Task: estimate the r²SCAN result for Li on Ir's site in IrO2 (P42/mnm).
Answer: QTAIM atomic charge q(Li) 0.90 e, local magnetic moment on Li 0 μB, relaxation volume ΔV$_{rel}$ -3.0 Å³ and nearest Li–O separation 2.01 angstrom